Computed values

[r2SCAN] Ir [Fm-3m], Cu-O pair (Cu on Ir's site and O off-centre on a vacant Ir site), 108-site supercell, 3.34 Å apart, on lattice sites 3.85 Å apart, sharing 2 host neighbours, O beside 3 Ir: relaxation volume change ΔV_rel on pairing = 0.2 Å³, max. displacement of a matrix atom = 0.11 Å, Bader charge on Cu = 0.38 e, shortest Cu-Ir interatomic distance = 2.70 Å, displacement of Cu from the ideal lattice site = 0.01 Å, Bader charge on O = -0.79 e
[r2SCAN] copper (Cu) [Fm-3m], Ni-F complex formed by replacing two Cu atoms with one Ni and one F, 108-site supercell, 2.09 Å apart, on lattice sites 2.53 Å apart, sharing 4 host neighbours: relaxation volume change ΔV_rel on pairing = 0.5 Å³, max. displacement of a matrix atom = 0.07 Å, Bader charge on Ni = 0.08 e, shortest Ni-Cu interatomic distance = 2.47 Å, displacement of Ni from the ideal lattice site = 0.03 Å, Bader charge on F = -0.74 e